DFT results

We ran transition-state theory on r2SCAN+rVV10 on the reaction Hf(NMe2)4 → Hf(NMe2)3* + NMe2* (Hf(NMe2)4 = tetrakis(dimethylamido)hafnium) at a full inhibitor layer of butanethiol (bound by BuSH → C4H9S* + ½ H2; 5.7 per nm²) on clean Ru(0001) surface (1.57 nm² surface unit cell, gas-phase pressure of 10 Pa) (remark: not checked against measurements; a surface atom is drawn up, over an unknown barrier; from a constrained structure, not a true saddle; the final products' energy is unknown; with estimated vibrations) and found that its log10(net TOF / s⁻¹) at 150 °C, without competing reactions is -82.8, its log10(net TOF / s⁻¹) at 250 °C, without competing reactions is -68.2 and its log10(net TOF / s⁻¹) at 350 °C, without competing reactions is -58.3.

When the reaction [C4H7O]* + Ru(chd)(CO)3 → [C4H7O]Ru(chd)(CO)2* + CO (Ru(chd)(CO)3 = tricarbonyl(1,3-cyclohexadiene)ruthenium) at a full inhibitor layer of butanal (bound by butanal → C4H7O* + ½ H2; 5.6 per nm²), less one molecule per cell, on clean (100) surface of TiN (1.78 nm² surface unit cell, gas-phase pressure of 10 Pa) is calculated with transition-state theory on rev-vdW-DF2//r2SCAN+rVV10 (remark: not checked against measurements; its electronic state is in doubt; with estimated vibrations), the log10(net TOF / s⁻¹) at 150 °C, without competing reactions is -30.2, the log10(net TOF / s⁻¹) at 250 °C, without competing reactions is -25.0 and the log10(net TOF / s⁻¹) at 350 °C, without competing reactions is -21.4.

When the reaction BuSH → SH* + C4H9* (BuSH = butanethiol) on clean Cu(111) surface (0.88 nm² surface unit cell, gas-phase pressure of 10 Pa) is calculated with transition-state theory on optB88-vdW//r2SCAN+rVV10 (remark: r2SCAN+rVV10 missed its lab check on sticking probabilities; the product can fall back, so it assumes a further step that takes 1 s; with estimated vibrations), the log10(net TOF / s⁻¹) at 150 °C, without competing reactions is -4.6, the log10(net TOF / s⁻¹) at 250 °C, without competing reactions is -6.3, the log10(net TOF / s⁻¹) at 350 °C, without competing reactions is -7.5 and the log10(net TOF / s⁻¹) at 450 °C, without competing reactions is -8.3.

We ran transition-state theory on HSE06-D3(BJ)//r2SCAN+rVV10 on the reaction WF6 → WF5* + F* at a full inhibitor layer of (dimethylamino)trimethylsilane (bound by SiMe3(NMe2) + H* → SiC3H9* + C2H7N; 2.8 per nm²), less one molecule per cell, on OH-terminated amorphous SiO2 (4.1 OH nm⁻²) (1.45 nm² surface unit cell, gas-phase pressure of 10 Pa) (remark: not checked against measurements; an unconfirmed saddle; one patch of a glass that a learned potential made; the product can fall back, so it assumes a further step that takes 1 s; the slab has a lower form; with estimated vibrations) and found that its log10(net TOF / s⁻¹) at 250 °C, without competing reactions is -8.0, its log10(net TOF / s⁻¹) at 400 °C, without competing reactions is -9.4 and its log10(net TOF / s⁻¹) at 550 °C, without competing reactions is -10.3.

When the reaction HfI4 → HfI3* + I* at a full inhibitor layer of acetic acid (bound by AcOH → C2H3O2* + ½ H2; 7.4 per nm²), less one molecule per cell, on clean W(110) surface (1.48 nm² surface unit cell, gas-phase pressure of 10 Pa) is calculated with transition-state theory on r2SCAN+rVV10 (remark: not checked against measurements; the inhibitors move aside, over an unknown barrier; the product can fall back, so it assumes a further step that takes 1 s; with estimated vibrations), the log10(net TOF / s⁻¹) at 150 °C, without competing reactions is -25.7, the log10(net TOF / s⁻¹) at 250 °C, without competing reactions is -23.6 and the log10(net TOF / s⁻¹) at 350 °C, without competing reactions is -22.0.

We ran transition-state theory on HSE06-D3(BJ)//r2SCAN+rVV10 on the reaction O-H* + Si2H6 → O-SiH2(SiH3)* + H2 on OH-terminated amorphous Al2O3 (7.2 OH nm⁻²) (1.11 nm² surface unit cell, gas-phase pressure of 10 Pa) (remark: r2SCAN+rVV10 missed its lab check on sticking probabilities; includes a surface proton's move; one patch of a glass that a learned potential made; the slab has a lower form; with estimated vibrations) and found that its log10(net TOF / s⁻¹) at 150 °C, without competing reactions is -4.8, its log10(net TOF / s⁻¹) at 250 °C, without competing reactions is -4.0, its log10(net TOF / s⁻¹) at 350 °C, without competing reactions is -3.5 and its log10(net TOF / s⁻¹) at 450 °C, without competing reactions is -3.1.

When the reaction O-[C4H12NSi]* + Zr(NMe2)4 → O-Zr(NMe2)3* + [C4H12NSi]NMe2* (Zr(NMe2)4 = tetrakis(dimethylamido)zirconium) at a full inhibitor layer of bis(dimethylamino)dimethylsilane (bound by SiMe2(NMe2)2 + H* → SiC4H12N* + C2H7N; 2.3 per nm²), less one molecule per cell, on hydroxylated m-ZrO2(-111) surface (4.5 bridging OH/nm²) (1.33 nm² surface unit cell, gas-phase pressure of 10 Pa) is calculated with transition-state theory on HSE06-D3(BJ)//r2SCAN+rVV10 (remark: not checked against measurements; an unconfirmed saddle; other bonds change too; the product can fall back, so it assumes a further step that takes 1 s; with estimated vibrations), the log10(net TOF / s⁻¹) at 150 °C, without competing reactions is -37.0, the log10(net TOF / s⁻¹) at 250 °C, without competing reactions is -28.4 and the log10(net TOF / s⁻¹) at 350 °C, without competing reactions is -25.3.

When the reaction [C2H5O]* + Hf(NMe2)4 → NMe2* + [C2H5O]Hf(NMe2)3 (Hf(NMe2)4 = tetrakis(dimethylamido)hafnium) at a full inhibitor layer of ethanol (bound by EtOH → C2H5O* + ½ H2; 5.9 per nm²) on clean Mo(110) surface (1.54 nm² surface unit cell, gas-phase pressure of 10 Pa) is calculated with transition-state theory on optB88-vdW//r2SCAN+rVV10 (remark: not checked against measurements; an unconfirmed saddle; the separated products may be too high; with estimated vibrations), the log10(net TOF / s⁻¹) at 150 °C, without competing reactions is -25.7, the log10(net TOF / s⁻¹) at 250 °C, without competing reactions is -22.0 and the log10(net TOF / s⁻¹) at 350 °C, without competing reactions is -19.4.

We ran transition-state theory on HSE06-D3(BJ)//r2SCAN+rVV10 on the reaction [C2H3O2]* + Hf(NMe2)4 → NMe2* + [C2H3O2]Hf(NMe2)3* (Hf(NMe2)4 = tetrakis(dimethylamido)hafnium) at a full inhibitor layer of acetic acid (bound by AcOH + OH* → C2H3O2* + H2O; 5.6 per nm²) on Cu native-oxide surrogate, Cu2O(100) with 5.6 bridging OH per square nanometer (1.43 nm² surface unit cell, gas-phase pressure of 10 Pa) (remark: not checked against measurements; an unconfirmed saddle; in the adsorbed product the ligand only bridges to the surface; the product can fall back, so it assumes a further step that takes 1 s; with estimated vibrations) and found that its log10(net TOF / s⁻¹) at 150 °C, without competing reactions is -22.5, its log10(net TOF / s⁻¹) at 250 °C, without competing reactions is -22.0 and its log10(net TOF / s⁻¹) at 350 °C, without competing reactions is -21.6.

We ran transition-state theory on ωB97M-V//r2SCAN+rVV10 on the reaction Ru(dmbd)(CO)2* + H2 → Ru(dmbd)(CO)2(H2) (which leaves the surface) on amorphous Si3N4 with 4.3 NH2 and 4.3 NH per nm², carrying the product of Ru(dmbd)(CO)3 → Ru(dmbd)(CO)2* + CO (1.16 nm² surface unit cell, gas-phase pressure of 10 Pa) (remark: not checked against measurements; its edge-sharing tetrahedra may be unusually reactive; one patch of a glass that a learned potential made; the slab has a lower form) and found that its log10(net TOF / s⁻¹) at 150 °C, without competing reactions is -7.3, its log10(net TOF / s⁻¹) at 250 °C, without competing reactions is -5.0, its log10(net TOF / s⁻¹) at 350 °C, without competing reactions is -3.4 and its log10(net TOF / s⁻¹) at 450 °C, without competing reactions is -2.2.

We ran transition-state theory on rev-vdW-DF2//r2SCAN+rVV10 on the reaction O-H* + SiMe3(NMe2) → O-SiMe3* + HNMe2 (SiMe3(NMe2) = (dimethylamino)trimethylsilane) on OH-terminated amorphous HfO2 (6.7 OH nm⁻²) (1.19 nm² surface unit cell, gas-phase pressure of 10 Pa) (remark: this method missed its lab check on sticking probabilities; one patch of a glass that a learned potential made; other bonds change too) and found that its log10(net TOF / s⁻¹) at 150 °C, without competing reactions is -1.4, its log10(net TOF / s⁻¹) at 250 °C, without competing reactions is -1.8, its log10(net TOF / s⁻¹) at 350 °C, without competing reactions is -2.0 and its log10(net TOF / s⁻¹) at 450 °C, without competing reactions is -2.2.

We ran transition-state theory on HSE06-D3(BJ)//r2SCAN+rVV10 on the reaction O-H* + Hf(NMe2)4 → O-Hf(NMe2)3* + HNMe2 (Hf(NMe2)4 = tetrakis(dimethylamido)hafnium) at a full inhibitor layer of butanethiol (bound by BuSH + OH* → C4H9S* + H2O; 3.1 per nm²), less one molecule per cell, on OH-terminated amorphous Ta2O5 (4.7 OH nm⁻²) (1.27 nm² surface unit cell, gas-phase pressure of 10 Pa) (remark: not checked against measurements; an upper limit; one patch of a glass that a learned potential made; other bonds change too; the slab has a lower form; with estimated vibrations) and found that its log10(net TOF / s⁻¹) at 150 °C, without competing reactions is 4.1, its log10(net TOF / s⁻¹) at 250 °C, without competing reactions is 4.1 and its log10(net TOF / s⁻¹) at 350 °C, without competing reactions is 4.0.

We ran transition-state theory on optB88-vdW//r2SCAN+rVV10 on the reaction HfCl4 → HfCl3* + Cl* at a full inhibitor layer of aniline (bound by aniline → aniline*; 1.8 per nm²) on clean Pt(111) surface (1.67 nm² surface unit cell, gas-phase pressure of 10 Pa) (remark: not checked against measurements; from a constrained structure, not a true saddle; the product can fall back, so it assumes a further step that takes 1 s; the top may be a constrained point on the way into the layer; with estimated vibrations) and found that its log10(net TOF / s⁻¹) at 150 °C, without competing reactions is 4.1, its log10(net TOF / s⁻¹) at 250 °C, without competing reactions is 3.8 and its log10(net TOF / s⁻¹) at 350 °C, without competing reactions is 1.5.

We ran transition-state theory on r2SCAN+rVV10 on the reaction Hf(NMe2)4 → Hf(NMe2)3* + NMe2* (Hf(NMe2)4 = tetrakis(dimethylamido)hafnium) at a full inhibitor layer of 3-hexyne (bound by hexyne → C6H9* + ½ H2; 3.4 per nm²) on bare Co(0001) (1.47 nm² cell, gas at 10 Pa) (remark: not checked against measurements; from a constrained structure, not a true saddle; the final products' energy is unknown; with estimated vibrations) and found that its log10(net TOF / s⁻¹) at 150 °C, without competing reactions is -39.3, its log10(net TOF / s⁻¹) at 250 °C, without competing reactions is -32.8 and its log10(net TOF / s⁻¹) at 350 °C, without competing reactions is -28.4.

When the reaction MoOF5* + H2 → MoHOF4* + HF on amorphous TiO2 with 4.1 OH per nm², carrying the product of O-H* + MoF6 → O-MoF5* + HF (with that O pulled off the surface in the product's settled form) (1.46 nm² surface unit cell, gas-phase pressure of 10 Pa) is calculated with transition-state theory on r2SCAN+rVV10 (remark: not checked against measurements; one patch of a glass that a learned potential made; the adsorbed and transition states count from slightly different forms of the surface; the precursor's own reaction is doubtful; the reference surface relaxed to a lower form; the surface rearranged as it relaxed), the log10(net TOF / s⁻¹) at 150 °C, without competing reactions is -16.1, the log10(net TOF / s⁻¹) at 250 °C, without competing reactions is -12.5, the log10(net TOF / s⁻¹) at 350 °C, without competing reactions is -10.0 and the log10(net TOF / s⁻¹) at 450 °C, without competing reactions is -8.3.

We ran transition-state theory on HSE06-D3(BJ)//r2SCAN+rVV10 on the reaction SiCl4 → SiCl3* + Cl* on bare Si(100) in the p(2×2) buckled-dimer reconstruction (1.18 nm² surface unit cell, gas-phase pressure of 10 Pa) (remark: r2SCAN+rVV10 missed its lab check on sticking probabilities; a by-product's leaving isn't counted; a lower path may exist; the path was followed in a higher electronic state; with estimated vibrations) and found that its log10(net TOF / s⁻¹) at 150 °C, without competing reactions is 2.8, its log10(net TOF / s⁻¹) at 250 °C, without competing reactions is 2.5, its log10(net TOF / s⁻¹) at 350 °C, without competing reactions is 2.3 and its log10(net TOF / s⁻¹) at 450 °C, without competing reactions is 2.1.